{"formula": "In₂ZrI₆", "sg": "R3̄", "case": "atomically thin sheet, 2-layer", "xc": "r2SCAN+rVV10", "cleavage energy [J/m²]": 0.21}